First-principles data

We ran GGA-PBEsol on gold manganese rhodium sulfide (Au2MnRhS4) [P2] (1 + 1 superlattice) and found that its mean distance from Rh to its 6 nearest neighbours is 2.346 Å and its mean distance from Mn to its 6 nearest neighbours is 2.301 Å.